When Ca2Au2In3Al (Cm, #8) is calculated with DFT (r2SCAN), the bulk modulus is 67 GPa.